Simulation summary

PVO3 [P4mm, no. 99], under an applied pressure of 5 GPa / DFT (PBEsol) / average DOS within approximately ±0.2 eV of the Fermi level: 0.393 states/eV per atom / spin polarization P close to the Fermi level: 44.46 % / highest spin moment of any atom: 1.118 Bohr magnetons